Simulation summary

Ge, pair made of a monovacancy and oxygen at an interstitial site, measured cell parameters, net charge -1, electron spin 1/2, defect symmetry close to Cs | HSE06 (remark: probably depends on the cell's size; sensitive to the k-mesh) | total net spin on germanium atoms: 0.97 electrons | total net spin on oxygen atoms: 0.03 electrons
Si, germanium-vacancy complex, -1 charge state, S = 3/2, near-C3v symmetry | r2SCAN on HSE06 geometries (remark: the ground state is unsure) | total net spin on germanium atoms: 0.28 electrons | total net spin on silicon atoms: 2.72 electrons
α-quartz SiO<sub>2</sub> (P3<sub>2</sub>21), pair made of a germanium dopant on a silicon site and a phosphorus dopant on a silicon site, charge state 0, total spin 1/2, approximate point group C1 | PBEsol on HSE06 geometries (remark: this charge is never the stable one) | total net spin on germanium atoms: 0.46 electrons | total net spin on oxygen atoms: 0.51 electrons | total net spin on phosphorus atoms: 0.01 electrons | total net spin on silicon atoms: 0.02 electrons
zincblende SiGe, hydrogen at an interstitial site, chemically ordered alloy, defect charge 0, spin state S = 1/2, approximate point group C3v | PBEsol on HSE06 geometries (remark: this charge is never the stable one; probably depends on the cell's size; sensitive to the k-mesh) | total net spin on germanium atoms: 0.52 electrons | total net spin on hydrogen atoms: 0.01 electrons | total net spin on silicon atoms: 0.47 electrons
β-Si<sub>3</sub>N<sub>4</sub> (P6<sub>3</sub>/m), germanium dopant on a nitrogen site, q = 0, S = 1/2, 3-fold coordinated N site with a mean Si–N distance of 1.73 Å, approximate C_3h symmetry | HSE06 (remark: this charge is never the stable one) | total net spin on germanium atoms: 0.54 electrons | total net spin on nitrogen atoms: 0.34 electrons | total net spin on silicon atoms: 0.12 electrons